Simulation summary

*AlHI → *AlI + *H on Ni$_2$Al$_3$(10$\bar{1}$1) (Al-terminated) by rev-vdW-DF2 => d$_{TS}$(Al-H), breaking bond 3.00 Å, modulus of the imaginary harmonic frequency of the transition structure on a rigid slab 249 cm-1, ΔE$_{ZPE}$‡ for the forward reaction -0.05 eV
reaction AlH3(N(CH3)3)* → AlH2(N(CH3)3)* + H* on Al-terminated θ-CuAl2(001) precovered with 2.2 hfac per nm², 1.83 nm² cell, hfac: hexafluoroacetylacetonate by rev-vdW-DF2 (remark: the layer has a lower arrangement that the search missed; counts from the reactant's rearranged layer; the top may be too high, as its layer is in a higher form than the reactant's; the search may have missed a lower arrangement of the layer) => d$_{TS}$(Al-H), breaking bond 2.68 Å, modulus of the imaginary harmonic frequency of the transition structure on a rigid slab 424 cm-1, Bader charge on the adsorbate in the transition state (net) -1.04 e, ΔE$_{ZPE}$‡ for the forward reaction -0.12 eV
AlH(CH$_3$)$_2$* → Al(CH$_3$)$_2$* + H* on Br-precovered, Al-terminated Al$_3$Ti(110) (8.6 Br/nm²), surface cell area 1.4 nm² by rev-vdW-DF2 (remark: the layer has a lower arrangement that the search missed; the surface itself rearranges; counts from the reactant's rearranged layer; may include a further rebuilding of the surface; a lower path, on which other bonds change too, may exist) => d$_{TS}$(Al-H), breaking bond 2.43 Å, modulus of the imaginary harmonic frequency of the transition structure on a rigid slab 102 cm-1, Bader charge on the adsorbate in the transition state (net) -0.04 e, ΔE$_{ZPE}$‡ for the forward reaction -0.04 eV
*AlHCl → *AlCl + *H on NiAl(100) (Al-terminated) by rev-vdW-DF2 => d$_{TS}$(Al-H), breaking bond 2.75 Å, modulus of the imaginary harmonic frequency of the transition structure on a rigid slab 505 cm-1, Bader charge on the adsorbate in the transition state (net) -0.80 e, ΔE$_{ZPE}$‡ for the forward reaction -0.06 eV